Simulation summary

According to PBEsol on r²SCAN+rVV10 geometries, a freestanding ZrO₂ membrane with (011) faces and 8 cation layers, derived from the polar oIII polymorph (Pca2_1) (P ∥ c, 2 H₂O(ads) per face, 38 Å² cell) (remark: the same calculation in r2SCAN+rVV10 missed its lab check; includes the effect of the field from its faces' net charge; it may have no barrier to the lower form; rough, as the bare film leaves this phase; only metastable) has a total-energy change on adsorption per H₂O added to the pristine slab (negative if stabilizing) of -1.066 eV.
At the PBE0-D3(BJ)//ωB97X-D3(BJ) level, gaseous Hf(NCO)3 (name: tris(isocyanato)hafnium) (remark: not checked against measurements) shows a vertical ionization energy of 7.64 eV, an ionization energy (adiabatic) of 7.16 eV, an EA (vertical) of 1.26 eV, an AEA of 1.30 eV and a VDE of the anion of 1.51 eV.
According to r²SCAN, an extra Mg atom in amorphous Ta36Si14N50 (relaxed from the largest voids, mean over sites) (remark: this method missed its lab check; a learned potential made the glass; some hops end in hardly any well; the glass settled further at some sites; single hops understate the barrier to diffusion) has a migration barrier of the lowest-energy single hop, relative to its starting site of 2.31 eV and an E_sol(TS) of the lowest-barrier hop, ref. bulk Mg of 1.48 eV.
At the transition-state theory on r²SCAN+rVV10 level, the reaction [C4H9S]* + MoCl5 → Cl* + [C4H9S]MoCl4 at a full inhibitor layer of butanethiol (bound by BuSH + OH* → C4H9S* + H2O; 3.1 per nm²) on amorphous Ta₂O₅ with 4.7 OH/nm² (1.27 nm² surface unit cell, gas-phase pressure of 10 Pa) (remark: not checked against measurements; a higher saddle may lie on the way; from a constrained structure, not a true saddle; in the adsorbed product the ligand only bridges to the surface; one patch of a glass that a learned potential made; other bonds change too; the products lie above the transition state; the separated products may be too high; the slab has a lower form; with estimated vibrations) shows a log10 of the site-normalised net rate (s⁻¹) at 250 °C, parallel reactions not considered of 4.1, a log10 of the site-normalised net rate (s⁻¹) at 400 °C, parallel reactions not considered of 4.1 and a log10 of the site-normalised net rate (s⁻¹) at 550 °C, parallel reactions not considered of 4.0.